Simulation summary

## YAlV2O8 in I-4
r2SCAN+D3(BJ)-ATM results
electron effective mass: 4.27 electron masses

## Sc2InAlN4 in P4mm
TASK results
electron effective mass: 0.34 electron masses

## Gd3CuO6 in P-1
LDA+U results
electron effective mass: 1.95 electron masses

## CaSb2SnO6 in R3
DFT (r2SCAN) results
remark: doubtful
electron effective mass: 0.64 electron masses